First-principles data

HSE predicts that Al₂InSc₂N₅ (space group P1̄) (lattice fixed to that of Sc₂InGa₂N₅) has a calculated smallest direct gap of 3.292 eV.
HSE predicts that NiCa₂N₂ (space group C2/m) (+0.5% [010] uniaxial strain) (remark: doubtful) has a calculated smallest direct gap of 0.669 eV.